PBEsol ΔSCF on r2SCAN+rVV10 geometries predicts that a surface Ga atom (bonded to 3 As, and to O of the adsorbate; 0.5 Å below the adsorbate-free surface's top heavy atom) beside intact adsorbed H2O2 on clean GaAs(110) slab (adsorbate coverage of 0.74 per nm²) (remark: its lab check passed, but had no case like this; at best metastable, as a reacted form is lower) has a ΔBE(Ga 2p3/2) vs. the substrate peak of 0.19 eV. HSE06 ΔSCF on r2SCAN+rVV10 geometries gives a surface Ga atom (bonded to 4 O; 0.5 Å below the adsorbate-free surface's top heavy atom) beside reacted BCl3 (split into BCl2 (on Ga and O) and Cl (on Ga)) on clean β-Ga2O3(010) surface (adsorbate coverage of 0.73 per nm²) (remark: its lab check passed, but had no case like this; the surface is metastable, as it has a lower form; other products may be lower) a ΔBE(Ga 2p3/2) vs. the substrate peak of 0.92 eV.